transition-state theory on r2SCAN+rVV10 predicts that a single titanium adatom at a close-packed step of Cu(100) (remark: this method missed its lab check on barriers; the prefactor is assumed, and may be tenfold off) has a rate per path of descending the step by exchange (25 °C) of 94000 s⁻¹, a rate per path of descending the step by exchange (100 °C) of 3.1e+06 s⁻¹, a rate per path of descending the step by exchange (250 °C) of 1.7e+08 s⁻¹ and a rate per path of descending the step by exchange (400 °C) of 1.5e+09 s⁻¹.